HSE06 hybrid DFT run on BaNbP₂O₈ (P3̄m1, #164) finished: energy of formation = -2.64 eV per atom
SCAN+rVV10 run on ordered NiGe₀.₂₅Si₀.₇₅ (Cmc2₁, #36) (remark: doubtful: it includes the strain energy of another functional's geometry) finished: energy of formation = -0.47 eV per atom
LAK run on BaAlP2O8 (P-3m1) (remark: doubtful: it includes the strain energy of another functional's geometry) finished: energy of formation = -2.83 eV per atom
HSE06 hybrid DFT run on Sr4Ti4O11 (Pmm2) (remark: doubtful: it includes the strain energy of another functional's geometry) finished: energy of formation = -3.13 eV per atom
MS1 run on Cs₃RbKNaAs₂ (P3m1, #156) (remark: doubtful: it includes the strain energy of another functional's geometry) finished: energy of formation = -0.32 eV per atom
HSE06 hybrid DFT run on Co4Fe4Pd3PtNi4 (C2/m) (remark: doubtful: it includes the strain energy of another functional's geometry) finished: energy of formation = -0.24 eV per atom
r2SCAN meta-GGA run on BaRhSbO₆ (P312, #149) finished: energy of formation = -1.67 eV per atom
vdW-DF-cx run on MgLaRhSi₂ (I4̄m2, #119) (remark: doubtful: it includes the strain energy of another functional's geometry) finished: energy of formation = -0.74 eV per atom
r²SCAN+SOC run on Cs₄BeP₂ (R3̄m, #166) (remark: doubtful: it includes the strain energy of another functional's geometry) finished: energy of formation = -0.51 eV per atom
PET-OMat-S (machine-learned potential) run on MgHoSn (I4/mmm, #139) finished: energy of formation = -0.55 eV per atom
HSE06 hybrid DFT run on Sn₂ZrF₈ (C2/m, #12) (remark: doubtful: it includes the strain energy of another functional's geometry) finished: energy of formation = -3.03 eV per atom
r2SCAN meta-GGA run on FeZn₂Al₄Ga₂ (Amm2, #38) finished: energy of formation = 0.02 eV per atom
r2SCAN meta-GGA run on ordered Mg₀.₄Zn₀.₆O (C2, #5) finished: energy of formation = -2.11 eV per atom
revTPSS run on beta-quartz SiO₂ (remark: doubtful: it includes the strain energy of another functional's geometry) finished: energy of formation = -2.81 eV per atom [experimental value: SiO2 (cristobalite): formation enthalpy = -909.5 kJ/mol (298 K, marked uncertain)]
OFR2 run on TaMoSe₃Te (Pmm2, #25) (remark: doubtful: it includes the strain energy of another functional's geometry) finished: energy of formation = -0.66 eV per atom
BLYP run on AuGaTe₃ (P1̄, #2) (remark: doubtful: it includes the strain energy of another functional's geometry) finished: energy of formation = 0.02 eV per atom
WC run on Ni₅Cu₄ (I4/mmm, #139) (remark: doubtful: it includes the strain energy of another functional's geometry) finished: energy of formation = 0.05 eV per atom
optPBE-vdW run on Ag3CuIn3 (P63/mmc) (remark: doubtful: it includes the strain energy of another functional's geometry) finished: energy of formation = 0.05 eV per atom
r²SCAN+rVV10 run on Al2In2PAsSb2 (Amm2) (remark: doubtful: it includes the strain energy of another functional's geometry) finished: energy of formation = -0.30 eV per atom
HSE06 hybrid DFT run on BaPdO₃ (P6₃mc, #186) finished: energy of formation = -1.46 eV per atom
r²SCAN+SOC run on CuAuLi₈ (I4₁/a, #88) finished: energy of formation = -0.14 eV per atom
r2SCAN meta-GGA run on WSe₃O₁₂ (R3̄, #148) finished: energy of formation = -0.75 eV per atom
HSE06 hybrid DFT run on Ga₄AlAs₄Sb (R3m, #160) finished: energy of formation = -0.43 eV per atom
r2SCAN meta-GGA run on Mg4Co (C2/c) (remark: doubtful: it includes the strain energy of another functional's geometry) finished: energy of formation = 0.08 eV per atom
r²SCAN-L run on BiTeSe₄ (P1̄, #2), two-dimensional crystal, 1 monolayer (remark: doubtful: it includes the strain energy of another functional's geometry) finished: energy of formation = -0.03 eV per atom
HSE06 hybrid DFT run on CrB-type YGe (remark: doubtful: it includes the strain energy of another functional's geometry) finished: energy of formation = -1.00 eV per atom
r2SCAN meta-GGA run on LiFePb2O6 (R3) (remark: doubtful: the run may have ended in a false, metastable or unconverged electronic or spin state) finished: energy of formation = -1.33 eV per atom
PET-OMat-S (machine-learned potential) run on Ga₃NAsSb (Imm2, #44) finished: energy of formation = 0.00 eV per atom
DFT (PBEsol) run on HfGeO₄ (P2₁/c, #14) finished: energy of formation = -2.64 eV per atom
r2SCAN meta-GGA run on VPt2S4Te2 (C2/m) (remark: doubtful: it includes the strain energy of another functional's geometry) finished: energy of formation = -0.48 eV per atom
DFT (PBEsol) run on Ta₂W₂Mo (R3̄m, #166) finished: energy of formation = -0.09 eV per atom
BEEF-vdW run on PdSi₃P₂ (P1, #1) finished: energy of formation = -0.21 eV per atom